First-principles data

r2SCAN+rVV10 gives C10H14Cl2N10O (P2/c) a calculated band-gap energy of 3.68 eV.
r2SCAN+U predicts that the thallium manganese indium fluoride TlMnInF6 (P-31c) has an average Bader volume of Tl of 32.2 Å^3, an average Bader volume of Mn of 10.3 Å^3, an average Bader volume of In of 11.5 Å^3 and an average Bader volume of F of 17.0 Å^3.
r2SCAN meta-GGA predicts that GeIrSe (P21) has a ∂E_g/∂p of 4.4 meV/GPa, a calculated V(dE_g/dV) of -0.65 eV, a calculated direct-gap volume deformation potential a_V of -2.31 eV and a bulk modulus −V(∂P/∂V) of 147 GPa.
r2SCAN+rVV10 predicts that C6H6N9Na3O3 (P-62c) has an electron effective mass of 13.00 mₑ.
r2SCAN+rVV10 gives Cs2AgPuBr6 (P-3m1) a saturation magnetization of 0.17 T.
r2SCAN meta-GGA predicts that the nickel platinum germanide Ni2PtGe (P4/mmm) has an elastic shear modulus of 86.4 GPa, a Young modulus of 229 GPa, a Poisson's ratio σ of 0.33, a D_calc of 12.8 g/cm^3, a bulk modulus −V(∂P/∂V) of 220 GPa and a universal anisotropy index A^U of 0.21.
r2SCAN+rVV10 predicts that C9H11NOS (P-1) has an effective mass m_n* for electrons 17° away from the c axis of 38 mₑ.
r2SCAN meta-GGA predicts that intermetallic Hf2ZrIn3 (Cmmm) has an occupation n_5p per In atom of 2.3 and an occupied In 5p band centre relative to E_F of -3.06 eV.